An O dopant on a N site (O_N) (next to 3 Si and 1 Zn) in ZnSiN2 in P3m1 (1 out of 18) was studied in DFT-PBE, where its lattice constant a equals 3.096 Å, its lattice constant c equals 5.264 Å, its mean distance from the doped site to its 4 nearest neighbours equals 2.040 Å and its change in volume per atom equals 1.641 %.
An isolated sheet of HfS3 was studied in DFT-PBE, where its lattice constant a equals 3.619 Å, its lattice constant b equals 5.147 Å, its mean distance to the nearest neighbour equals 2.348 Å, its height between the outermost atoms equals 5.892 Å and its mean distance from Hf to its 8 nearest neighbours equals 2.636 Å.
A (111) film of Cd (about 13 Å thick) was studied in DFT-PBEsol, where its lattice constant a equals 3.083 Å and its mean distance to the nearest neighbour equals 3.083 Å.
Within DFT-PBE, a Bi dopant on a Ge site (Bi_Ge) (site 2 of 2) in Ge5SiN8 in I-4 (1 out of 10) is found to have a lattice constant a of 6.920 Å, a lattice constant c of 6.988 Å, a mean distance from the doped site to its 4 nearest neighbours of 2.167 Å and a change in volume per atom of 4.847 %.
An Y dopant on a Nb site (Y_Nb) in NbSi2C3 in P3m1 (Y doping level: 25%) was studied in DFT-PBEsol, where its lattice constant a equals 3.179 Å, its lattice constant c equals 8.144 Å, its mean distance from the doped site to its 4 nearest neighbours equals 2.254 Å and its change in volume per atom equals 2.776 %.
Within DFT-PBE, Ni4Fe in C2/m is found to have a lattice constant a of 8.297 Å, a lattice constant b of 2.491 Å, a lattice constant c of 6.134 Å, a density of 8.737 g/cm³, a mean distance to the nearest neighbour of 2.490 Å and a β of the conventional cell of 119.3 °. Experiment gives Fe0.2Ni0.8 (alloy, fcc, Fm-3m) a density of 8.65 g/cm³ (298 K).
Within DFT-r2SCAN, a K dopant on a La site (K_La) in AuLa in Cmcm (1 out of 12) is found to have a lattice constant a of 4.033 Å, a lattice constant b of 11.44 Å, a lattice constant c of 4.828 Å, a mean distance from the doped site to its 7 nearest neighbours of 3.336 Å and a change in volume per atom of 0.716 %.
Sc2AlN3 in C2/m was studied in DFT-PBEsol, where its lattice constant a equals 10.15 Å, its lattice constant b equals 3.076 Å, its lattice constant c equals 8.733 Å, its density equals 4.278 g/cm³, its mean distance to the nearest neighbour equals 2.133 Å and its β of the conventional cell equals 115.2 °.